Crystal, Symmetry, Case, Functional, Remark, Formation enthalpy [eV]
MnPt8, "I4/mmm, #139", "Mn_{Pt}[0] center (next to 2 Mn and 10 Pt), 27-atom cell, Pt-rich", GGA-PBEsol, -, 0.51
MgHfPt2Sb2, "Fdd2, #43", "Mg_{Pt}[0] center, 24-atom cell, from the pure elements", HSE, doubtful: it includes the strain energy of another functional's geometry, 5.04
Zr4RuPd, "P4/mmm, #123", "V_{Zr}[0] center (13-fold site), 24-atom cell, from the pure elements", GGA-PBEsol, -, 3.78
SrLaAgS2Te, "Cmcm, #63", "S_{i}[0] center, 36-atom cell, from the pure elements", r²SCAN, -, 0.35